{"formula": "CaCd₂Te₅Zn₂", "sg": "R3m, No. 160", "case": "+0.75% [0001] uniaxial strain", "xc": "DFT-r2SCAN", "remark": "without LO-TO splitting", "top zone-centre optical mode [cm-1]": 231}
{"formula": "GaLi₃", "sg": "Fm3̄m, No. 225", "case": "under biaxial strain of -3.6% in the (110) plane, other dimensions fixed", "xc": "DFT (LDA)", "remark": "without LO-TO splitting", "top zone-centre optical mode [cm-1]": 477}